Sc3AsTe3 (P21/m), (001) surface; r2SCAN+rVV10; WF: 5.0 eV
orthorhombic AlCa₂F₇ (Pnma); r2SCAN+U, scaled to measurement; r2SCAN+U-derived photon energy of Mn(II) emission: 2.31 eV